Crystal & Space group & System & Functional & Remark & Result \\
\hline
gas-phase reaction Ru(EtCp)Et(CO)2 → Ru(EtCp)(CO)2 + Et & - & - & a collision-limit estimate on ωB97M(2)//PBE0-D3(BJ) & not checked against measurements & upper bound on log10(k∞/s⁻¹) at 200 °C -5.4; upper bound on log10(k∞/s⁻¹) at 300 °C -0.9; upper bound on log10(k∞/s⁻¹) at 400 °C 2.3 \\
barium-doped HfO$_2$ in the polar Pca2_1 phase, Ba on 3.12% of cation sites with compensating V_O on 1.56% of O sites & - & (111) film at 0% biaxial strain, one quasi-random Hf31BaO63 cell, uniform polarization reversal with oxygen crossing the cation planes, through Pbcm & r²SCAN+rVV10 & - & anion switching displacement relative to the cations (mean) 0.668 Å; effective charge of an anion over its travel -2.05 e \\
adsorbate-free anatase TiO$_2$(101) & - & ordered monolayer of the carboxylic acid C3H6O2 (R-COOH → RCOO* + H*, R = ethyl, H* on a surface anion) & r²SCAN+rVV10 on rev-vdW-DF2 geometries & not checked against measurements; a small difference, which magnifies errors; at one density or more, protons moved, so the layer isn't quite the equation's product & differential reaction energy per molecule from 3.45 to 5.17 molecules/nm² (negative = favorable) -1.2 eV \\
zinc-blende GaAs & F-43m & P on Ga's site, charge +1, Td symmetry, local vibrational mode: the only one, 3-fold degenerate & PBEsol at r²SCAN's lattice & the cell may be too small; may lie within the host's longitudinal optical band & harmonic mode frequency ω (64-site supercell, Brillouin zone sampled at one point) 313 cm^-1 \\
a-Al$_2$O$_3$ surface at a coverage of 7.2 F nm⁻² & - & etch step *AlF + HF(g) → *AlF-F + H (on 1 O) (HF splitting its H-F bond), at a site with one Al that starts bonded to F at 1.78, O at 1.80, O at 1.88, O at 1.88 and O at 1.88 Å, 1.11 nm² cell & r²SCAN+rVV10 & one patch of a glass that a learned potential made; one site of one small amorphous model; the surface is metastable, as it has a lower form; charges from the smooth valence density & Σq_Bader (gas-derived atoms, TS) -0.08 e \\
the gas-phase dissociation CoF2(NH2) → CoF(NH2) + F & - & - & PBE0-D3(BJ)//ωB97X-D3(BJ) & not checked against measurements & bond dissociation energy at 0 K 3.42 eV \\
the reaction Ru(chd)* → Ru(cyclo[CH2CHCHCHCHCH])* + H* on Al-terminated RuAl(100) & - & chd: 1,3-cyclohexadiene & harmonic transition-state theory on optB88-vdW//rev-vdW-DF2 & the same calculation in rev-vdW-DF2 missed its lab check on barriers; the barrier may be too low, as DFT didn't follow the whole path & log10 of the forward rate constant in s⁻¹ at 200 °C 7.5; log10 of the forward rate constant in s⁻¹ at 300 °C 8.4; log10 of the forward rate constant in s⁻¹ at 400 °C 9.1; 300 °C reverse rate constant per site at unit coverages, log10(k/s⁻¹) 8.8 \\
organosilicate glass (SiCOH) with CH3/Si = 2/3 (Si$_{27}$C$_{18}$O$_{45}$H$_{54}$ model) & - & reaction Si-CH3 + H2S → Si-SH + CH4 of one molecule with one Si-CH3 bond, at one 1.85 Å bond picked as typical, with the attacked Si bonded to 3 O and 1 C, and the leaving C to 3 H and 1 Si at angles of 108°, 112° and 113° to the bond & PBE0-D3(BJ) on r²SCAN+rVV10 geometries & the same calculation in r2SCAN+rVV10 missed its lab check on reaction energies; the glass is a bond-switching model & energy change on reaction (starting from the free gas and the empty glass, by-product lost to the gas phase, negative if energetically favoured) -0.68 eV \\